According to PBE+D3(BJ), BiSbS3 in P21/m has a cell length a of 6.903 angstrom, a b lattice parameter of 3.944 angstrom, a c-axis lattice parameter of 9.394 angstrom, a mass density of 5.720 g/cc, an average nearest-neighbor distance of 2.666 angstrom and a conventional-cell β of 104.2 deg. At the PBE level, Hf3TiCN3 in Cm, no. 8 shows a cell length a of 5.547 angstrom, a b lattice parameter of 3.199 angstrom, a c-axis lattice parameter of 10.51 angstrom, a mass density of 11.54 g/cc, an average nearest-neighbor distance of 2.239 angstrom and a mean separation ⟨d⟩ between titanium and its 6 closest neighbors of 2.202 angstrom. At the r²SCAN level, Mg2Cu2SnSb (magnesium copper tin antimonide) in Pmn2_1, no. 31 shows a cell length a of 4.347 angstrom, a b lattice parameter of 8.757 angstrom, a c-axis lattice parameter of 6.174 angstrom, a mass density of 5.882 g/cc, an average nearest-neighbor distance of 2.659 angstrom and a minimum atomic pair distance r_min of 2.649 angstrom. According to r²SCAN, a boron atom occupying a silicon lattice site (site 1 of 2) in SnSi2Ge3 in Pmn2_1, no. 31 (1 in 8) has a cell length a of 3.946 angstrom, a b lattice parameter of 12.11 angstrom, a c-axis lattice parameter of 5.699 angstrom, an avg. dopant–NN distance (4 neighbors) of 2.142 angstrom and a ΔV_atom/V_atom of -3.537 %. At the PBE level, RuCuAl4 intermetallic in R-3m, no. 166 shows a cell length a of 4.116 angstrom and a c-axis lattice parameter of 20.43 angstrom. In the lab, TiCo (Pm-3m) shows a = 2.994 Å (cubic). According to PBEsol, TiCo intermetallic in Pm-3m, no. 221 has a cell length a of 2.941 angstrom, a mass density of 6.975 g/cc, an average nearest-neighbor distance of 2.547 angstrom and a minimum atomic pair distance r_min of 2.547 angstrom. At the LDA level, a molybdenum atom occupying a manganese lattice site in Mn2Al2PbGe (manganese aluminum lead germanide) in P4mm, no. 99 (12.5% Mo) shows a cell length a of 4.000 angstrom, a c-axis lattice parameter of 6.018 angstrom, an avg. dopant–NN distance (12 neighbors) of 2.731 angstrom and a ΔV_atom/V_atom of 2.536 %. At the PBEsol level, Mo substituting for Ta in TiTaAl2 in Pmmm (1 in 8) shows a cell length a of 2.800 angstrom, a b lattice parameter of 4.081 angstrom, a c-axis lattice parameter of 5.581 angstrom, an avg. dopant–NN distance (12 neighbors) of 2.809 angstrom and a ΔV_atom/V_atom of -0.593 %.